Computed values

tetragonal (P42/nmc) ZrO2 with Y on 12.5% of the cation sites and compensating vacancies on 3.12% of the O sites, with the dopants filling adjacent cation planes in turn, normal to the polar phase's a axis, no external stress, supercell composition Zr<sub>28</sub>Y<sub>4</sub>O<sub>62</sub> | r2SCAN meta-GGA | shortest edge of the pseudocubic cell 5.123 Å | middle edge of the pseudocubic cell 5.151 Å | longest edge of the pseudocubic cell 5.196 Å
nonpolar orthorhombic Pbcn HfO<sub>2</sub> co-doped with 3.12 cat.% Al and 3.12 cat.% Gd and charge-compensated by vacancies on 1.56% of the oxygen sites, zero external stress, random alloy modelled by one Hf<sub>30</sub>AlGdO<sub>63</sub> SQS | r2SCAN+rVV10 (remark: not checked against measurements) | shortest edge of the pseudocubic cell 4.951 Å | middle edge of the pseudocubic cell 5.178 Å | longest edge of the pseudocubic cell 5.626 Å
monoclinic (P21/c) HfO2 with Gd on 6.25% of the cation sites, Ti on 3.12% of the cation sites and compensating vacancies on 1.56% of the O sites, stress-free, one quasi-random Hf29Gd2TiO63 cell | r2SCAN meta-GGA (remark: not checked against measurements) | shortest edge of the pseudocubic cell 5.145 Å | middle edge of the pseudocubic cell 5.195 Å | longest edge of the pseudocubic cell 5.304 Å
monoclinic (P21/c) ZrO2 with Ca on 3.12% of the cation sites and Mo on 3.12% of the cation sites, stress-free, one quasi-random Zr30CaMoO64 cell | r2SCAN+rVV10 (remark: not checked against measurements) | shortest edge of the pseudocubic cell 5.128 Å | middle edge of the pseudocubic cell 5.235 Å | longest edge of the pseudocubic cell 5.281 Å
non-polar Pbcn phase of HfO<sub>2</sub> with 37.5% of the cations replaced by Sn, zero external stress, random alloy modelled by one Hf<sub>20</sub>Sn<sub>12</sub>O<sub>64</sub> SQS | DFT-LDA (remark: not checked against measurements) | shortest edge of the pseudocubic cell 4.845 Å | middle edge of the pseudocubic cell 5.154 Å | longest edge of the pseudocubic cell 5.649 Å
HfO<sub>2</sub> in the monoclinic P21/c phase, Sc substituting on 3.12% of cation sites and H on 1.56% of anion sites, zero external stress, random alloy modelled by one Hf<sub>31</sub>ScO<sub>63</sub>H SQS | DFT (PBEsol) (remark: not checked against measurements) | shortest edge of the pseudocubic cell 5.099 Å | middle edge of the pseudocubic cell 5.170 Å | longest edge of the pseudocubic cell 5.271 Å
monoclinic (P21/c) Hf0.5Zr0.5O2 with Ca on 3.12% of the cation sites, compensating vacancies on 1.56% of the O sites and uncompensated vacancies on 3.12% of the O sites, stress-free, one quasi-random Zr16Hf15CaO61 cell | DFT-LDA (remark: not checked against measurements) | shortest edge of the pseudocubic cell 5.071 Å | middle edge of the pseudocubic cell 5.154 Å | longest edge of the pseudocubic cell 5.235 Å
tetragonal (P42/nmc) ZrO2 with N on 3.12% of the anion sites and compensating vacancies on 1.56% of the O sites, clamped to the polar phase's (001) plane at -2% biaxial strain, in its own lowest orientation, Zr32O61N2 cell | DFT-LDA (remark: not checked against measurements) | shortest edge of the pseudocubic cell 4.920 Å | middle edge of the pseudocubic cell 5.104 Å | longest edge of the pseudocubic cell 5.114 Å
monoclinic (P21/c) Hf0.5Zr0.5O2 with Zn on 3.12% of the cation sites and compensating vacancies on 1.56% of the O sites, clamped to the polar phase's (001) plane at +2% biaxial strain, in its own lowest orientation, one quasi-random Zr16Hf15ZnO63 cell | DFT-LDA (remark: not checked against measurements) | shortest edge of the pseudocubic cell 5.091 Å | middle edge of the pseudocubic cell 5.095 Å | longest edge of the pseudocubic cell 5.294 Å
P21/c Hf<sub>0.5</sub>Zr<sub>0.5</sub>O<sub>2</sub> with 6.25% of the cations replaced by Sr, charge-balanced by O vacancies at 3.12% site concentration, epitaxially strained to the (001) plane of the polar phase at -2% biaxial strain, in its own lowest-energy orientation, single Hf<sub>15</sub>Zr<sub>15</sub>Sr<sub>2</sub>O<sub>62</sub> SQS | DFT-LDA (remark: not checked against measurements) | shortest edge of the pseudocubic cell 4.902 Å | middle edge of the pseudocubic cell 5.115 Å | longest edge of the pseudocubic cell 5.321 Å
monoclinic (P21/c) Hf0.5Zr0.5O2 with Mn on 6.25% of the cation sites and compensating vacancies on 3.12% of the O sites, stress-free, one quasi-random Hf15Zr15Mn2O62 cell | HSE06 hybrid DFT (remark: not checked against measurements) | shortest edge of the pseudocubic cell 5.146 Å | middle edge of the pseudocubic cell 5.185 Å | longest edge of the pseudocubic cell 5.310 Å
Sn-doped non-polar orthorhombic Hf<sub>0.5</sub>Zr<sub>0.5</sub>O<sub>2</sub> (Pbcn), Sn on 6.25% of cation sites, 3.12% of O sites vacant and uncompensated, zero external stress, random alloy modelled by one Hf<sub>15</sub>Zr<sub>15</sub>Sn<sub>2</sub>O<sub>62</sub> SQS | r2SCAN meta-GGA (remark: not checked against measurements) | shortest edge of the pseudocubic cell 4.949 Å | middle edge of the pseudocubic cell 5.218 Å | longest edge of the pseudocubic cell 5.714 Å
Ti-doped m-Hf<sub>0.5</sub>Zr<sub>0.5</sub>O<sub>2</sub> (P21/c), 12.5 cat% Ti, epitaxially strained to the (001) plane of the polar phase at 0% biaxial strain, in its own lowest-energy orientation, single Hf<sub>14</sub>Zr<sub>14</sub>Ti<sub>4</sub>O<sub>64</sub> SQS | r2SCAN+rVV10 (remark: not checked against measurements) | shortest edge of the pseudocubic cell 4.996 Å | middle edge of the pseudocubic cell 5.223 Å | longest edge of the pseudocubic cell 5.236 Å
antipolar orthorhombic (Pbca) ZrO2, clamped to the polar phase's (001) plane at 0% biaxial strain, in its own lowest orientation | r2SCAN meta-GGA (remark: not checked against measurements) | shortest edge of the pseudocubic cell 5.047 Å | middle edge of the pseudocubic cell 5.072 Å | longest edge of the pseudocubic cell 5.286 Å
antipolar orthorhombic (Pbca) HfO2 with Sn on 3.12% of the cation sites, stress-free, one quasi-random Hf31SnO64 cell | DFT-LDA (remark: not checked against measurements) | shortest edge of the pseudocubic cell 4.950 Å | middle edge of the pseudocubic cell 5.002 Å | longest edge of the pseudocubic cell 5.176 Å
polar Pca2₁ phase of HfO<sub>2</sub> with 3.12 cat.% Ca and compensating vacancies on 1.56% of O sites, epitaxially strained to the (111) plane of the polar phase at +1% biaxial strain, in its own lowest-energy orientation, single Hf<sub>31</sub>CaO<sub>63</sub> SQS | r2SCAN meta-GGA (remark: not checked against measurements) | shortest edge of the pseudocubic cell 5.056 Å | middle edge of the pseudocubic cell 5.094 Å | longest edge of the pseudocubic cell 5.274 Å
P21/c HfO<sub>2</sub> with 12.5% of the cations replaced by Eu, charge-balanced by O vacancies at 3.12% site concentration, zero external stress, random alloy modelled by one Hf<sub>28</sub>Eu<sub>4</sub>O<sub>62</sub> SQS | DFT (PBEsol) (remark: not checked against measurements) | shortest edge of the pseudocubic cell 5.155 Å | middle edge of the pseudocubic cell 5.209 Å | longest edge of the pseudocubic cell 5.310 Å
(Ga, V) co-doped monoclinic ZrO<sub>2</sub> (P21/c) with 6.25% Ga and 6.25% V on the cation sites, zero external stress, random alloy modelled by one Zr<sub>28</sub>Ga<sub>2</sub>V<sub>2</sub>O<sub>64</sub> SQS | r2SCAN meta-GGA (remark: not checked against measurements) | shortest edge of the pseudocubic cell 5.126 Å | middle edge of the pseudocubic cell 5.150 Å | longest edge of the pseudocubic cell 5.367 Å
antipolar orthorhombic (Pbca) Hf0.5Zr0.5O2 with Al on 6.25% of the cation sites, Ce on 3.12% of the cation sites and compensating vacancies on 1.56% of the O sites, stress-free, one quasi-random Zr15Hf14Al2CeO63 cell | DFT (PBEsol) (remark: not checked against measurements) | shortest edge of the pseudocubic cell 5.008 Å | middle edge of the pseudocubic cell 5.046 Å | longest edge of the pseudocubic cell 5.211 Å
polar orthorhombic HfO<sub>2</sub> with Si substituting for 6.25% of the cations, epitaxially strained to the (001) plane of the polar phase at 0% biaxial strain, in its own lowest-energy orientation, single Hf<sub>30</sub>Si<sub>2</sub>O<sub>64</sub> SQS | r2SCAN meta-GGA (remark: not checked against measurements) | shortest edge of the pseudocubic cell 4.997 Å | middle edge of the pseudocubic cell 5.033 Å | longest edge of the pseudocubic cell 5.298 Å
P21/c ZrO<sub>2</sub> with 9.38% of the cations replaced by Ni, charge-balanced by O vacancies at 4.69% site concentration, zero external stress, random alloy modelled by one Zr<sub>29</sub>Ni<sub>3</sub>O<sub>61</sub> SQS | r2SCAN+rVV10 (remark: not checked against measurements) | shortest edge of the pseudocubic cell 5.142 Å | middle edge of the pseudocubic cell 5.173 Å | longest edge of the pseudocubic cell 5.306 Å
P42/nmc-phase Hf<sub>0.5</sub>Zr<sub>0.5</sub>O<sub>2</sub> whose cation sites are 3.12% Pb and whose O sites are 1.56% vacant, the vacancies compensating the dopant, zero external stress, random alloy modelled by one Zr<sub>16</sub>Hf<sub>15</sub>PbO<sub>63</sub> SQS | r2SCAN meta-GGA (remark: not checked against measurements; the tetragonal cell has distorted in this method) | shortest edge of the pseudocubic cell 5.097 Å | middle edge of the pseudocubic cell 5.108 Å | longest edge of the pseudocubic cell 5.227 Å
Ce-doped m-ZrO<sub>2</sub> (P21/c), 12.5 cat% Ce, epitaxially strained to the (111) plane of the polar phase at +2% biaxial strain, in its own lowest-energy orientation, single Zr<sub>28</sub>Ce<sub>4</sub>O<sub>64</sub> SQS | DFT (PBEsol) (remark: not checked against measurements) | shortest edge of the pseudocubic cell 5.022 Å | middle edge of the pseudocubic cell 5.158 Å | longest edge of the pseudocubic cell 5.374 Å
monoclinic (P21/c) ZrO2 with Sc on 6.25% of the cation sites and Nb on 6.25% of the cation sites, stress-free, one quasi-random Zr28Sc2Nb2O64 cell | DFT-LDA (remark: not checked against measurements) | shortest edge of the pseudocubic cell 5.068 Å | middle edge of the pseudocubic cell 5.166 Å | longest edge of the pseudocubic cell 5.225 Å